{"formula": "amorphous 1:3:6 indium-gallium-zinc oxide", "case": "O atom (bonded to 2 Ga and 2 Zn; 3.01 Å from the defect) at an O vacancy holding one H (charge -1; as H on metal; the missing O was bonded to 1 In and 2 Zn; nearest metals Zn at 1.8 Å, In at 2.1 Å, Zn at 2.8 Å, Zn at 2.8 Å and Zn at 3.0 Å)", "xc": "DFT (r2SCAN)", "remark": "such values missed their lab check; a learned potential made the glass; it may ionize in a larger cell; metals trap two of the electrons, and in HSE06 such forms are almost never as stable as charge +1", "¹⁷O QCC (C_Q) [MHz]": 1.93, "η (EFG)": 0.81}